Compound; Symmetry; Case; Functional; Calculated smallest direct gap [eV]
Sc2S2Te; Immm; +4.5% biaxial strain in the (100) plane, other dimensions held; M11-L; 1.607
Lu2O2Te; P-3m1; -; hybrid DFT (HSE06); 1.159